Simulation summary

BaSr2In2 in P4/mbm, tetragonal was studied in r2SCAN, where its Sr magnetic moment equals 0.05 Bohr magnetons and its In magnetic moment equals 0.10 Bohr magnetons.

Within r2SCAN, Sc2IrAu in P4/mmm, tetragonal is found to have a λ_dip (reflectance) of 400 nm and a dip reflectance of 30 %.

Within r2SCAN+rVV10, TeO2F2 in P4/mmm, tetragonal (remark: elastically unstable) is found to have a second-order elastic constant C11 of 371 GPa, a second-order elastic constant C12 of 9.8 GPa, a second-order elastic constant C13 of 0.9 GPa, a second-order elastic constant C33 of 19.5 GPa, a second-order elastic constant C44 of -1.0 GPa and a second-order elastic constant C66 of 54.3 GPa.

CuNiMnSe3 in P2_1/m, monoclinic was studied in HSE06, where its calculated VBM–CBM gap equals 0.00 eV.